{"compound": "MnNiP", "space_group": "P4/mmm", "method": "r2SCAN+rVV10", "volume [Å³/atom]": 15.3}
{"compound": "Ca3CoB", "space_group": "P4/nmm, #129", "method": "r²SCAN", "largest atomic moment [μB]": 0.18, "magnetisation [T]": 0.00, "size of the spin polarisation at Fermi level [%]": 0.0, "lead of parallel spins over the best other order [meV per magnetic atom]": -44}
{"compound": "FeThI5Br", "space_group": "Cc, #9", "method": "r2SCAN+U", "computed least direct gap [eV]": 2.69}
{"compound": "ThP2Se6", "space_group": "P42/m, #84", "method": "r2SCAN+D4", "formation energy [eV/atom]": -0.79}
{"compound": "LiCu3Ni4O8", "space_group": "C2/m, #12", "method": "r²SCAN", "remark": "the magnetic order is undecided", "net magnetic moment [μB/atom]": 0.09}
{"compound": "Tl2CdSnS4", "space_group": "P4/nbm, #125", "method": "r²SCAN", "formation energy [eV/atom]": -0.56}
{"compound": "Ta3Mn3C", "space_group": "P-31m, #162", "method": "r²SCAN", "density [g/cm³]": 11.02, "energy above competing phases [meV/atom]": 243, "cohesive energy [eV/atom]": 5.98, "states at Fermi level [per eV per atom]": 0.57}
{"compound": "NiVSe2", "space_group": "P2/c, #13", "method": "r²SCAN", "formation energy [eV/atom]": -0.67}
{"compound": "Fr2KYCl6", "space_group": "Fm-3m", "method": "r2SCAN+rVV10", "volume [Å³/atom]": 34.3}
{"compound": "Ca2TiReO6", "space_group": "P21/c, #14", "method": "r²SCAN", "formation energy [eV/atom]": -2.88}
{"compound": "AcAlF6", "space_group": "R-3m, #166", "method": "G₀W₀@r2SCAN, before the exciton", "computed band gap by G0W0, before the exciton [eV]": 12.13}
{"compound": "Sr3Sc2Si3O12", "space_group": "Ia-3d, #230", "method": "r²SCAN", "net magnetic moment [μB/atom]": 0.00}
{"compound": "Sr2MnZrO6", "space_group": "R-3, #148", "method": "r²SCAN", "density [g/cm³]": 5.61, "energy above competing phases [meV/atom]": -2, "cohesive energy [eV/atom]": 6.07}
{"compound": "CaZrSe2", "space_group": "P63/mmc, #194", "method": "r²SCAN", "density [g/cm³]": 5.30, "energy above competing phases [meV/atom]": 177, "cohesive energy [eV/atom]": 4.97}
{"compound": "Cs2IrH5", "space_group": "P4/mmm, #123", "method": "r²SCAN", "density [g/cm³]": 4.79, "cohesive energy [eV/atom]": 2.83}
{"compound": "Li4SrP2", "space_group": "R-3m, #166", "method": "HSE", "computed least direct gap [eV]": 2.47}